Compound & System & Method & Remark & log10 of the rate in s⁻¹ per unoccupied site for gas-phase reactant at 1 Torr crossing the barrier at 300 °C & log10 of the rate in s⁻¹ per unoccupied site for gas-phase reactant at 1 Torr crossing the barrier at 400 °C & log10 of the rate in s⁻¹ per unoccupied site for gas-phase reactant at 1 Torr crossing the barrier at 500 °C & Base-10 logarithm of the rate constant (s⁻¹) at 300 °C, with the adsorbed state as the initial state & Base-10 logarithm of the rate constant (s⁻¹) at 400 °C, with the adsorbed state as the initial state & Base-10 logarithm of the rate constant (s⁻¹) at 500 °C, with the adsorbed state as the initial state \\
\hline
hydrogen-terminated Ge(110) surface & reaction GaCl3(g) + H* → GaCl2* + HCl(g) (exchange with a surface group; the two bonds swap partners) at a surface Ge atom, lateral cell area of 1.36 nm² & transition-state theory on ωB97M-V//r2SCAN+rVV10 with a CCSD(T) cluster correction & not checked against measurements & -6.5 & -5.1 & -4.2 & -0.2 & 1.8 & 3.3 \\